* LaSr2O3 in P-6m2: DFT (r2SCAN) net magnetization 0.00 μB per atom
* Mn2TcB in Cmcm: DFT (r2SCAN) net magnetization 0.00 μB per atom
* ordered ZnTe0.75Se0.25 in I-42m: DFT (r2SCAN) net magnetization 0.00 μB per atom
* MoVY2O6 in P2_1/c: hybrid DFT (HSE06) net magnetization 0.00 μB per atom
* TiU in P6/mmm: DFT (r2SCAN) net magnetization 0.06 μB per atom
* Ta2MgN4 in Pnma: DFT (r2SCAN) net magnetization 0.00 μB per atom
* CrAu2PtO6 in Cmcm: r2SCAN+U net magnetization 0.00 μB per atom
* NiCo6Ta in P4/mmm: DFT (r2SCAN) net magnetization 1.07 μB per atom